Formula & Space group & Theory & Atomic volume [Å^3/atom] \\
\hline
Ca2In4SO7 & R3m & PBEsol & 15 \\